| compound | space group | theory | optical reflectivity R at 450 nm [%] | optical reflectivity R at 550 nm [%] | optical reflectivity R at 633 nm [%] | optical reflectivity R at 650 nm [%] |
|---|---|---|---|---|---|---|
| Ba2PdAuP2 | P-6m2 | r2SCAN+rVV10 | 31 | 41 | 33 | 32 |